Formula & Space group & System & Theory & Result \\
\hline
Sr$_{3}$CaIr$_{2}$O$_{9}$ & P2$_{1}$/c & (100) facet, top layer a half layer of Ca, then O and Sr & DFT (r2SCAN) & surface relaxation Δz of the outer Ca atoms (relative to the slab center, outward positive) -0.15 angstrom \\
BaTeSe$_{3}$ & Pnma & (100) facet, top layer Te, then 3 Se & r²SCAN+rVV10 & surface relaxation Δz of the outer Te atoms (relative to the slab center, outward positive) -0.08 angstrom \\
Sc$_{3}$Ag$_{4}$ & I4/mmm & (101) facet, top layer a half layer of Sc, then Ag and Sc & DFT (r2SCAN) & surface relaxation Δz of the outer Sc atoms (relative to the slab center, outward positive) -0.16 angstrom \\
LaScF$_{6}$ & Fm$\bar{3}$m & (100) facet, top layer F, then LaScF$_{4}$ & DFT (r2SCAN) & surface relaxation Δz of the outer F atoms (relative to the slab center, outward positive) -0.05 angstrom \\
SrNi$_{2}$Ge$_{2}$ & I4/mmm & (103) facet, top layer Ni, then Ge & DFT (r2SCAN) & surface relaxation Δz of the outer Ni atoms (relative to the slab center, outward positive) -0.47 angstrom \\
cubic distrontium silicide & Fm$\bar{3}$m & (111) facet, top layer Sr, then Si & DFT (r2SCAN) & surface relaxation Δz of the outer Sr atoms (relative to the slab center, outward positive) 0.01 angstrom \\